Relaxed structures from a DFT study of amorphous Ta54Si36N10; melt-quenched

They can include metastable forms, forms that only their symmetry keeps from distorting, and reference structures, such as a clean host or a free molecule. Many lattices were held, and may come from another functional. Learned potentials proposed many of the starting structures, and made any amorphous part.

A cell of the glass (14 N, 50 Si and 76 Ta atoms), relaxed in PBEsol with its volume free:
140
Lattice="12.8272 0 0 0 12.8272 0 0 0 12.8272" pbc="T T T"
Si 9.08 11.119 0.016
Ta 1.156 1.652 0.123
Si 1.972 4.063 0.102
Si 5.829 9.27 0.201
Ta 1.467 10.967 0.151
Si 3.313 0.017 0.308
Ta 8.778 1.115 0.264
Si 11.296 1.849 0.5
Ta 10.006 4.196 0.699
Ta 3.789 5.896 0.774
N 5.027 12.057 0.936
Ta 4.059 2.652 1.019
Ta 11.793 6.723 1.151
Ta 6.915 4.88 1.252
Si 6.593 2.161 1.412
Si 7.146 7.459 1.356
Ta 6.975 11.468 1.457
Si 1.326 5.962 1.606
Si 12.697 12.815 1.706
Ta 12.667 3.633 1.883
Ta 9.284 9.189 1.853
Ta 12.097 10.035 1.864
Si 4.405 8.096 2.026
Ta 3.958 10.687 1.981
Ta 10.128 12.125 2.185
Ta 1.736 8.463 2.256
Si 8.523 3.033 2.368
Si 9.248 6.33 2.388
Ta 4.97 0.548 2.645
Ta 2.127 0.96 2.615
Ta 2.314 3.938 2.845
Si 1.45 11.093 2.778
Si 4.862 4.687 2.853
Ta 6.566 9.25 2.96
Ta 10.711 1.986 3.12
Si 10.835 4.701 3.207
Ta 7.752 0.647 3.319
Ta 11.172 8.007 3.544
Ta 3.186 6.453 3.682
Si 8.308 10.962 3.825
Si 3.954 2.52 4.047
Ta 6.593 3.169 4.024
Ta 0.191 5.823 3.977
Ta 6.184 6.751 4.193
Si 10.896 10.537 4.161
Ta 12.559 12.611 4.227
N 2.123 8.125 4.307
Si 8.556 8.237 4.336
Si 5.664 11.371 4.27
Ta 4.13 9.055 4.541
Si 9.959 0.102 4.723
Ta 0.621 9.547 4.719
Ta 3.047 11.645 4.652
Ta 0.375 2.903 4.753
Si 9.337 3.505 4.79
Ta 9.912 6.142 5.116
Si 1.845 0.983 5.181
N 7.233 1.487 5.157
Ta 5.246 0.935 5.461
Ta 4.654 4.696 5.535
Si 2.046 4.859 5.505
Si 7.455 4.781 5.724
Si 12.298 7.394 5.865
Ta 7.117 9.637 6.006
Ta 7.677 12.414 6.042
Si 11.775 4.641 6.077
Ta 10.991 1.968 6.212
Ta 10.329 8.964 6.163
N 5.996 6.225 6.278
Ta 2.041 7.308 6.254
Si 2.714 9.77 6.565
Ta 11.434 11.678 6.58
Si 3.264 0.271 6.846
Ta 7.957 7.055 6.834
Ta 2.869 2.84 6.876
Ta 7.62 2.401 6.969
Ta 4.898 11.186 6.965
Ta 5.019 7.939 7.206
Ta 9.434 4.469 7.353
Si 0.397 3.486 7.502
N 4.437 4.081 7.549
Ta 0.272 9.425 7.5
Si 9.208 10.791 7.488
Ta 0.665 0.826 7.569
N 0.348 11.536 7.646
N 9.549 2.408 7.766
N 5.962 9.65 7.906
Si 6.098 0.559 7.981
N 11.445 0.629 7.958
Ta 11.079 6.852 8.108
Ta 9.369 0.39 8.221
Ta 6.07 5.226 8.174
Ta 3.009 5.463 8.335
Ta 2.25 11.401 8.48
Si 9.134 8.58 8.637
Si 0.818 7.203 8.841
Ta 7.068 11.141 8.77
Si 2.96 1.192 8.964
N 10.63 4.869 8.972
Ta 2.918 8.667 8.954
Ta 11.126 2.634 9.102
Ta 5.024 2.743 9.072
Si 6.834 7.49 9.16
Si 11.335 9.229 9.434
Si 7.558 3.586 9.49
Si 12.382 5.025 9.526
Ta 12.101 11.881 9.483
Ta 8.895 6.091 9.674
Ta 1.523 3.115 9.857
Si 4.512 6.932 9.874
Ta 4.821 12.53 10.045
N 2.136 5.086 10.135
Ta 7.518 1.054 10.237
Ta 5.455 9.38 10.249
Ta 9.409 10.85 10.269
Ta 0.901 9.46 10.494
Si 10.068 0.564 10.706
Ta 1.687 12.792 10.804
Si 12.45 1.524 10.929
Si 8.155 8.614 10.92
Si 3.256 10.614 10.868
Ta 3.985 4.624 11.036
Ta 11.759 7.121 11.047
Si 9.522 2.914 11.215
Si 3.625 1.942 11.345
N 0.217 11.261 11.278
Si 7.01 11.387 11.421
Ta 1.608 6.358 11.651
Ta 6.23 3.226 11.797
Si 8.172 4.814 11.761
Ta 6.297 6.832 11.774
Ta 12.297 4.155 11.93
N 10.916 5.702 12.323
Ta 5.767 0.611 12.434
Ta 3.352 8.552 12.383
Si 10.696 9.203 12.427
Ta 11.499 12.079 12.394
N 5.402 5.062 12.538
Ta 9.215 6.932 12.608
Si 0.468 8.514 12.785

A cell of the glass (14 N, 50 Si and 76 Ta atoms), relaxed in PBEsol with its volume free:
140
Lattice="12.8206 0 0 0 12.8206 0 0 0 12.8206" pbc="T T T"
Ta 9.667 1.942 0.184
Si 5.39 4.635 0.203
Ta 7.173 0.467 0.378
Ta 11.041 4.388 0.447
Si 7.85 8.918 0.503
Ta 9.404 6.954 0.787
Ta 4.958 9.27 0.844
N 9.212 12.798 0.787
Si 6.641 6.712 1.008
Ta 11.18 12.017 1.001
Si 12.126 1.827 1.138
Ta 1.145 12.455 1.145
Ta 2.817 4.93 1.165
Si 4.774 12.065 1.198
Si 2.26 10.101 1.343
Ta 1.874 2.291 1.371
Ta 4.701 2.431 1.423
Ta 1.3 7.658 1.426
Si 7.253 10.927 1.625
Ta 7.275 2.892 1.776
Si 4.118 7.158 1.85
Si 11.529 7.804 2.098
Si 8.654 4.961 2.199
Ta 9.631 9.58 2.239
N 1.149 5.872 2.461
Ta 0.212 4.07 2.613
Ta 12.711 10.014 2.613
Si 10.992 5.482 2.732
Ta 8.959 0.343 2.781
Ta 10.343 2.854 2.85
Ta 5.534 5.098 2.871
Ta 6.101 0.315 3.055
Ta 6.928 8.253 3.113
Si 5.396 10.485 3.141
Ta 3.143 0.722 3.177
Ta 12.627 0.627 3.39
Si 3.456 3.433 3.396
Ta 3.186 9.03 3.55
Si 10.77 11.555 3.593
Ta 2.843 5.992 3.672
Si 1.639 11.47 3.658
Si 5.902 2.736 3.97
Ta 9.429 6.875 4.033
N 12.072 2.721 4.141
N 8.795 8.952 4.063
Ta 7.845 10.903 4.231
N 9.232 1.834 4.282
Ta 0.02 6.739 4.288
Ta 8.267 3.82 4.617
Si 4.9 7.255 4.583
Ta 1.348 2.707 4.696
Si 7.039 6.192 4.8
Ta 10.925 9.189 4.806
Si 0.907 9.114 4.904
Si 3.686 11.623 4.887
Ta 11.321 4.464 5.196
Ta 7.962 0.876 5.532
Ta 10.947 1.446 5.523
Si 5.885 12.131 5.485
Ta 4.762 4.715 5.638
Ta 5.202 9.631 5.629
Ta 12.44 11.316 5.573
Ta 4.388 1.495 5.682
Ta 1.727 0.237 5.767
Si 1.925 5.004 5.755
Si 9.695 11.565 6.024
Ta 2.762 7.488 6.082
Ta 8.326 8.611 6.102
Si 10.958 7.016 6.315
Si 6.562 2.82 6.442
Ta 8.697 5.749 6.725
Ta 2.369 10.389 6.744
Si 2.724 3.08 7
Si 0.469 2.064 7.069
Si 9.3 3.024 7.109
Ta 5.854 7.2 7.092
N 6.585 9.154 7.053
Ta 0.13 8.422 7.286
Ta 7.357 11.129 7.251
Si 11.487 12.699 7.564
Si 3.371 0.094 7.711
Si 5.752 0.318 7.693
Si 10.943 4.738 7.743
Ta 0.455 5.671 7.676
Si 6.317 4.797 7.895
Ta 10.273 9.773 7.944
N 1.946 7.213 8.029
Si 12.803 10.76 8.035
Ta 3.426 5.439 8.074
Ta 9.106 0.379 8.15
Ta 4.817 2.669 8.435
N 3.213 10.054 8.521
N 12.625 3.98 8.596
Ta 0.978 0.208 8.719
Ta 11.388 2.281 8.781
N 5.214 6.338 8.828
Si 8.582 7.546 8.782
Ta 3.777 8.129 8.835
Ta 11.031 6.971 9.044
Si 7.395 2.618 9.233
Ta 6.732 9.212 9.169
Ta 8.79 4.798 9.29
Ta 1.565 3.031 9.363
Ta 4.706 11.118 9.375
Si 8.582 10.907 9.579
Ta 1.696 10.299 9.84
Ta 6.973 0.203 9.877
Si 12.128 9.095 9.91
Ta 1.273 7.361 9.981
Ta 11.5 11.732 10.125
Ta 3.492 0.838 10.154
Ta 5.531 4.977 10.364
Si 9.934 1.125 10.494
N 1.49 1.227 10.474
Ta 12.41 4.824 10.526
Si 2.719 5.016 10.517
N 7.424 5.719 10.574
Si 10.25 3.442 10.967
Si 4.835 9.051 11.05
Ta 9.819 9.146 11.213
Si 10.071 6.054 11.286
Si 1.023 12.33 11.339
Ta 12.486 1.702 11.399
Ta 6.946 7.479 11.41
Ta 5.926 2.438 11.564
Si 5.274 12.718 11.636
Ta 6.769 10.636 11.727
Si 3.383 3.035 11.831
Ta 9.233 11.964 11.77
Ta 3.931 6.763 12.047
Si 2.359 8.753 11.996
N 10.94 10.84 12.076
Ta 3.301 11.177 12.077
Ta 8.071 4.557 12.22
Si 1.272 6.065 12.221
Ta 11.928 7.44 12.219
Ta 0.02 10.025 12.377
N 7.754 2.46 12.573
Si 0.677 3.823 12.658
Si 3.186 0.785 12.774

A cell of the glass (14 N, 50 Si and 76 Ta atoms), relaxed in PBEsol with its volume free:
140
Lattice="12.8442 0 0 0 12.8442 0 0 0 12.8442" pbc="T T T"
Ta 7.059 5.686 0.039
Si 2.655 9.898 0.036
Ta 0.291 8.883 0.078
Ta 0.657 1.121 0.321
Ta 7.484 8.455 0.26
Ta 8.522 11.108 0.315
N 10.59 4.659 0.391
Si 11.008 10.3 0.486
Si 5.954 10.464 0.488
Si 4.83 7.124 0.594
Si 2.91 12.809 0.714
Ta 3.358 2.569 0.783
Ta 6.528 2.795 0.942
Si 2.887 5.645 0.927
N 1.284 2.975 0.98
Ta 10.867 0.032 1.199
Ta 5.565 0.175 1.294
Ta 9.389 3.171 1.296
Ta 9.52 6.187 1.333
Ta 12.171 3.507 1.412
Si 11.284 7.923 1.503
Si 8.389 0.711 1.72
Ta 0.615 6.34 1.875
Ta 0.909 11.239 1.862
Ta 2.629 8.343 1.989
Ta 4.979 4.864 2.088
Ta 3.985 10.852 2.067
Si 7.575 4.732 2.309
Si 5.594 8.661 2.336
Si 8.231 9.468 2.524
Ta 1.94 3.969 2.739
Si 4.69 2.354 2.785
Si 12.675 0.76 2.92
Si 11.277 10.917 2.947
N 10.794 3.602 3.014
Si 6.409 11.159 3.181
Ta 2.526 0.679 3.321
Si 3.119 6.231 3.331
Ta 12.779 8.873 3.341
N 9.536 6.472 3.379
Ta 10.217 1.599 3.637
N 12.399 6.595 3.634
Ta 6.782 0.936 3.721
Ta 8.941 11.676 3.665
Ta 7.531 7.079 3.914
Si 2.414 10.16 3.938
Ta 6.37 3.65 4.241
Ta 12.313 4.529 4.216
Ta 9.384 4.561 4.188
Si 0.415 11.515 4.276
Si 5.13 5.821 4.517
Ta 4.259 8.37 4.624
Si 1.141 2.579 4.658
Ta 10.803 7.24 4.819
Si 9.109 9.158 4.783
Ta 4.69 12.004 4.805
Ta 1.216 6.944 4.87
Si 4.412 1.862 4.981
Si 8.273 2.293 5.289
Si 2.179 4.575 5.428
N 12.731 8.545 5.526
Ta 12.652 0.754 5.614
Ta 6.66 9.644 5.633
Ta 11.455 10.288 5.592
Si 7.242 12.272 5.63
Si 10.201 12.777 5.623
Si 2.178 12.314 5.664
Si 6.041 7.078 6.25
Ta 4.666 4.083 6.402
Ta 7.623 4.594 6.502
Ta 1.549 9.676 6.468
Si 4.271 10.09 6.566
Ta 3.45 6.588 6.654
Ta 2.607 1.971 6.843
Ta 10.337 2.398 6.765
Ta 10.532 5.293 6.774
Ta 8.954 10.785 6.819
Ta 6.072 1.553 6.912
Ta 0.186 3.788 7.014
N 10.489 7.422 7.034
Ta 8.422 7.493 6.961
Si 3.998 12.605 7.144
N 12.759 10.884 7.216
Ta 12.595 7.422 7.354
Si 8.543 0.549 7.675
N 6.177 3.611 7.733
Ta 6.251 11.52 7.898
Si 2.568 4.305 8.003
N 12.245 5.49 7.992
Ta 11.173 12.05 7.953
Si 12.406 1.501 8.087
Ta 1.364 12.296 8.105
Ta 5.372 8.506 8.354
N 1.853 10.187 8.524
Si 7.737 9.43 8.63
Si 12.664 9.688 8.585
Ta 5.832 5.732 8.657
N 4.032 6.917 8.675
Ta 10.268 8.831 8.678
Si 8.533 5.448 8.764
Si 10.258 3.785 8.865
Ta 2.281 8.102 8.917
Ta 7.729 2.967 9.01
Ta 3.765 10.798 9.028
Ta 4.722 3.317 9.217
Ta 4.057 0.746 9.377
Si 6.685 0.682 9.512
Ta 1.419 2.418 9.506
Ta 0.792 5.55 9.522
Ta 10.061 1.446 9.711
Ta 10.928 6.095 9.677
Ta 8.68 11.759 9.729
Si 3.351 5.671 9.9
N 10.659 12.293 9.985
Ta 8.062 7.328 10.318
Ta 12.487 0.377 10.49
Si 12.76 7.902 10.506
Ta 1.407 10.232 10.609
Si 12.131 3.624 10.664
Ta 11.342 10.497 10.684
Ta 6.288 9.857 10.779
Si 3.87 8.993 10.864
Si 2.124 12.831 10.856
Si 8.868 9.649 10.984
Si 5.639 7.17 11.091
Si 3.193 2.656 11.165
Si 6.873 3.771 11.229
Ta 9.514 4.244 11.382
Ta 5.421 1.648 11.611
Ta 4.213 11.54 11.686
Si 6.721 12.224 11.658
Ta 2.258 7.186 11.837
Ta 4.561 4.796 11.942
Ta 10.393 7.989 11.916
Ta 8.304 1.377 11.951
Si 10.941 1.92 12.203
Ta 1.439 4.225 12.171
Ta 12.05 5.871 12.301
N 8.705 6.843 12.309
Si 0.028 11.551 12.403
